Computed values

Pd (Fm-3m), in shear on (111) along [-1-12], other stresses relaxed; r2SCAN meta-GGA (remark: not checked against measurements; a lower, probably false magnetic state was set aside; approximate; only a few wavevectors were tested); critical true stress σc (elastic instability occurs first) 3.32 GPa; critical engineering shear strain γc for the first lattice instability 10.0 %